{"formula": "ZnZrN2", "sg": "Pna21", "xc": "r2SCAN", "rigidity modulus [GPa]": 44, "Young's modulus E [GPa]": 120}
{"formula": "Nb6Co7 μ phase", "xc": "PBEsol", "rigidity modulus [GPa]": 106, "Young's modulus E [GPa]": 277}
{"formula": "HgSnAs2", "sg": "I-42d", "xc": "r²SCAN+rVV10", "rigidity modulus [GPa]": 25, "Young's modulus E [GPa]": 66}
{"formula": "YRuSn2", "sg": "Cmcm", "xc": "r2SCAN", "rigidity modulus [GPa]": 49, "Young's modulus E [GPa]": 127}
{"formula": "Cd2Ge2AsP3", "sg": "C2", "xc": "r²SCAN+rVV10", "rigidity modulus [GPa]": 37, "Young's modulus E [GPa]": 94}
{"formula": "MnGe2", "sg": "I4/mcm", "xc": "r2SCAN", "rigidity modulus [GPa]": 66, "Young's modulus E [GPa]": 158}
{"formula": "Y2Cu5Al5", "sg": "Pmmm", "xc": "r2SCAN", "rigidity modulus [GPa]": 76, "Young's modulus E [GPa]": 185}
{"formula": "BaSr7Mn4Ge8O4S24", "sg": "Cm", "xc": "r2SCAN", "rigidity modulus [GPa]": 20, "Young's modulus E [GPa]": 52}
{"formula": "Cu16ZnFe7Sn8Se32", "sg": "I-42m", "xc": "r2SCAN", "rigidity modulus [GPa]": 25, "Young's modulus E [GPa]": 66}
{"formula": "Ca3Se2Cl2", "sg": "R-3m", "xc": "r²SCAN+rVV10", "rigidity modulus [GPa]": 20, "Young's modulus E [GPa]": 49}
{"formula": "Mn13Ge2", "sg": "C2/m", "xc": "r2SCAN", "rigidity modulus [GPa]": 54, "Young's modulus E [GPa]": 133}
{"formula": "AgCrF4", "sg": "P2_1/c", "xc": "r²SCAN+U", "rigidity modulus [GPa]": 27, "Young's modulus E [GPa]": 71}
{"formula": "La3Pd2Al9", "sg": "Imm2", "xc": "r2SCAN", "rigidity modulus [GPa]": 48, "Young's modulus E [GPa]": 119}
{"formula": "Ge2Te3", "sg": "P-31m", "xc": "r²SCAN+D4", "rigidity modulus [GPa]": 13, "Young's modulus E [GPa]": 33}
{"formula": "SrCdAl3", "sg": "I4mm", "xc": "r2SCAN", "rigidity modulus [GPa]": 41, "Young's modulus E [GPa]": 99}
{"formula": "Y2ZnSe", "sg": "Cmcm", "xc": "r2SCAN", "rigidity modulus [GPa]": 43, "Young's modulus E [GPa]": 108}
{"formula": "Ta7V6", "sg": "R-3m", "xc": "PBEsol", "rigidity modulus [GPa]": 52, "Young's modulus E [GPa]": 144}
{"formula": "α-diplatinum silicide", "xc": "LDA", "rigidity modulus [GPa]": 78, "Young's modulus E [GPa]": 211}
{"formula": "In3S4", "sg": "I-43m", "xc": "r2SCAN", "rigidity modulus [GPa]": 28, "Young's modulus E [GPa]": 71}
{"formula": "SrSn3Te4", "sg": "P4/mmm", "xc": "r²SCAN+rVV10", "rigidity modulus [GPa]": 20, "Young's modulus E [GPa]": 51}
{"formula": "AgSn12Si16P3", "sg": "P1", "xc": "r2SCAN", "rigidity modulus [GPa]": 40, "Young's modulus E [GPa]": 100}
{"formula": "Zr6Ru7Ga16", "sg": "Fm-3m", "xc": "r2SCAN", "rigidity modulus [GPa]": 64, "Young's modulus E [GPa]": 168}
{"formula": "In18TiMo2O36", "sg": "P1", "xc": "r2SCAN", "rigidity modulus [GPa]": 56, "Young's modulus E [GPa]": 149}
{"formula": "Zr2TiAl3", "sg": "P4/mmm", "xc": "r2SCAN", "rigidity modulus [GPa]": 63, "Young's modulus E [GPa]": 159}
{"formula": "Nb3Fe8Pt", "sg": "R3m", "xc": "r2SCAN", "rigidity modulus [GPa]": 90, "Young's modulus E [GPa]": 231}
{"formula": "BaSm2Te4", "sg": "Pnma", "xc": "r2SCAN", "rigidity modulus [GPa]": 20, "Young's modulus E [GPa]": 51}
{"formula": "PdBr", "sg": "R-3m", "xc": "r²SCAN+rVV10", "rigidity modulus [GPa]": 16, "Young's modulus E [GPa]": 43}
{"formula": "In4SbTe3", "sg": "I4/mmm", "xc": "r²SCAN+rVV10", "rigidity modulus [GPa]": 23, "Young's modulus E [GPa]": 61}
{"formula": "V2Os3Al", "sg": "P4/mmm", "xc": "r2SCAN", "rigidity modulus [GPa]": 158, "Young's modulus E [GPa]": 401}
{"formula": "Zr4AlN2", "sg": "Cmcm", "xc": "r2SCAN", "rigidity modulus [GPa]": 100, "Young's modulus E [GPa]": 250}
{"formula": "lithium magnesium orthosilicate", "sg": "Pc", "xc": "r2SCAN", "rigidity modulus [GPa]": 52, "Young's modulus E [GPa]": 131}
{"formula": "ilmenite-type zinc metagermanate", "sg": "R-3", "xc": "r2SCAN", "rigidity modulus [GPa]": 63, "Young's modulus E [GPa]": 170}